Calculated properties

Bi24O37 (P1), element: O, temperature: 1200, vacancies: 2; PET-MAD, by classical dynamics; log10 of O's tracer diffusion coefficient (or its upper limit) at 1200 K with 2% of its sites empty, in dynamics under a universal potential: -4.88 cm²/s; log10 of O's ionic conductivity (or its upper limit) at 1200 K with 2% of its sites empty, in dynamics under a universal potential: 0.60 S/cm; activation energy of O's diffusion with 2% of its sites empty, in dynamics under a universal potential: 0.40 eV